{"formula": "ScCo3Al4", "sg": "Im-3m, #229", "xc": "r2SCAN", "remark": "doubtful: the cell and its end members may not have kept one structure", "ΔE_mix vs. Pm-3m ScAl and Pm-3m CoAl [meV per atom]": 378.3}
{"formula": "Sc3CoAl4", "sg": "Im-3m", "xc": "LDA", "remark": "doubtful: the cell and its end members may not have kept one structure", "ΔE_mix vs. Pm-3m ScAl and Pm-3m CoAl [meV per atom]": 265.5}